Calculated properties

crystal & space group & case & theory & remark & surface formation energy [J/m2] \\
\hline
Sc2RhPd & P4/mmm & (110) surface, 11.3 Å film & WC & doubtful: it includes the strain energy of another functional's geometry & 1.5 \\
orthorhombic Hf3NiGe2 (001) & No. 62 & 10.2 Å thin film & HISS & doubtful: it includes the strain energy of another functional's geometry & 2.0 \\
cubic YB6 (110) & No. 221 & 8.6 Å thin film & r²SCAN+SOC & doubtful: it includes the strain energy of another functional's geometry & 2.9 \\
tetragonal BaAuSn3 (100) & No. 107 & 7.5 Å thin film & DFT-r2SCAN & - & 0.5 \\
Sc4ZrNi5 & P4/mmm & (110) surface, 4.4 Å film & PET-OMat-S (machine-learned potential) & - & 1.1 \\
Mg2LaPt2 & I4/mmm & (100) surface, 4.1 Å film & DFT-r2SCAN & - & 1.1 \\
YZrAs & P4/nmm & (100) surface, 8.1 Å film & DFT-HSE06 & doubtful: it includes the strain energy of another functional's geometry & 1.5 \\
trigonal AuIn2SnBi (11-20) & No. 156 & 4.5 Å thin film & DFT (LDA) & doubtful: it includes the strain energy of another functional's geometry & 0.5 \\
V2MoO6 & P42/mnm & (001) surface, 8.2 Å film & MACE-MPA-0 (machine-learned potential) & - & 1.1 \\
orthorhombic HfGe2 (110) & No. 63 & 14.7 Å thin film & DFT-r2SCAN & - & 1.6 \\
orthorhombic Pd5NiGeSi2 (010) & No. 38 & 5.6 Å thin film & DFT-r2SCAN & - & 1.5 \\
tetragonal Cu8Sb (100) & No. 139 & 7.8 Å thin film & DFT-HSE06 & doubtful: it includes the strain energy of another functional's geometry & 1.2 \\